compound, symmetry, system, method, remark, result
anti-ReO3 copper nitride, -, -1.5% uniaxial strain along [111], AM05, -, "strain energy E_s 0.508 meV per atom; uniaxial stress (+ tensile, − compressive) -0.767 GPa"
alpha-titanium, -, -1.6% uniaxial strain along [1-100], GFN1-xTB (tight binding), -, "strain energy E_s 2.069 meV per atom; uniaxial stress (+ tensile, − compressive) -2.751 GPa"
potassium calcium bromide (KCaBr₃), No. 63, "-2.25% biaxial strain in the (001) plane, other dimensions held", PET-OMat-S (machine-learned potential), -, strain energy E_s 4.435 meV per atom; mean in-plane normal stress in the tension-positive convention -0.995 GPa
Cs₃PS₃, No. 160, -1.5% uniaxial strain along [1-100], DFT (LDA), -, "strain energy E_s 0.581 meV per atom; uniaxial stress (+ tensile, − compressive) -0.364 GPa"
ScTl2InCl6, R3, "+3% uniaxial strain along [1-100], other dimensions held", MACE-MPA-0 (machine-learned potential), -, "strain energy E_s 2.210 meV per atom; uniaxial stress (+ tensile, − compressive) 0.656 GPa"
YScAlN₃, No. 156, +0.8% uniaxial strain along [1-100], N12, -, "strain energy E_s 0.539 meV per atom; uniaxial stress (+ tensile, − compressive) 2.161 GPa"
CoNi2Ga, P4/mmm, -3% uniaxial strain along [001], MACE-MPA-0 (machine-learned potential), -, "strain energy E_s 4.255 meV per atom; uniaxial stress (+ tensile, − compressive) -3.557 GPa"
MnFe2Si, Fm-3m, +0.75% uniaxial strain along [001], DFT-HSE06, doubtful, "strain energy E_s -16.22 meV per atom; uniaxial stress (+ tensile, − compressive) -12.23 GPa"